First-principles data

PBEsol run on Mo3Nb2 (space group R-3m), neutral missing Mo atom (v(Mo)) (next to 4 Mo and 4 Nb), 35-site supercell, μ_Nb at the Nb-rich limit finished: defect formation energy = 3.8 eV